First-principles data

HSE12 run on InSnO3 in P-31m, -2.4% biaxial strain in the (0001) plane, other dimensions held finished: onset of strong absorption (10 per μm) = 4.328 eV, reflectance at 589 nm = 10.07 %, refractive index at 589 nm = 1.930, extinction coefficient at 589 nm = 0.000, refractive index at 193 nm = 2.163, extinction coefficient at 193 nm = 0.851
PBEsol run on orthorhombic MgPbSn₂Te₄ in Imma, Imma-ordered, unlike-pair fraction 46% finished: energy relative to the P2/m order = 0.051 meV/atom
PBEsol run on trigonal GaPbPt₄Y₂ in P-3m1 finished: volume = 19 Å³ per atom
PBEsol run on NiCo in Pm-3m finished: density = 9.260 g/cm³, mean distance to the nearest neighbour = 2.393 Å, lattice constant a = 2.763 Å, mean distance from the Co site to its 8 nearest neighbours = 2.393 Å
MACE-MPA-0 (machine-learned potential) run on tetragonal Ag₄CdLa₅ in P4/mmm finished: volume = 29 Å³ per atom
PET-OMat-S (machine-learned potential) run on hexagonal AlCo₃Mo₂ in P6₃/mmc finished: elastic Debye temperature = 529.8 K
r2SCAN run on tetragonal GaMnSc₂ in P4/mmm finished: longitudinal speed of sound in a polycrystal = 5.311 km/s, transverse speed of sound in a polycrystal = 3.052 km/s, elastic Debye temperature = 377.9 K
r2SCAN run on Pb4CdSe5 in I4/mmm finished: density = 7.806 g/cm³, mean distance to the nearest neighbour = 2.896 Å, lattice constant a = 4.334 Å, lattice constant c = 30.25 Å, mean distance from the Se site to its 6 nearest neighbours = 3.053 Å
HSE06+D3 run on triclinic C₇H₇BrO₄ in P-1 finished: volume = 11 Å³ per atom
rSCAN run on KRbSn2O3 in R-3m finished: hole mass (harmonic mean over directions) = 0.230 m_e
MACE-MPA-0 (machine-learned potential) run on tetragonal B₂Cr₃ in P4/mbm finished: lowest optical phonon at the zone centre (negative if imaginary) = 178.1 cm⁻¹
HSE06 run on LiScTaCoCu2Al3 in Pm, +0.8% biaxial strain in the (001) plane finished: theoretical band gap = 0.0 eV
r²SCAN+rVV10 run on C12H11Cl3CoN6 in P-1, at 3 GPa finished: largest spin moment on one atom = 2.444 μB
SCAN+rVV10 run on orthorhombic Al₂GeMn in Cmcm, +3% biaxial strain parallel to (010), zero out-of-plane strain finished: magnetic moment = 0.2 μB per atom
TM run on AgInSeTe in R3m, -2.4% biaxial strain in the (0001) plane finished: density of states within about 0.2 eV of the Fermi level = 0.269 states/eV per atom, energy relative to the unstrained cell = 6.750 meV/atom, mean in-plane stress, positive in tension = -1.344 GPa
LDA run on tetragonal Cr₂NPtW in P4/mmm finished: magnetic moment = 0.0 μB per atom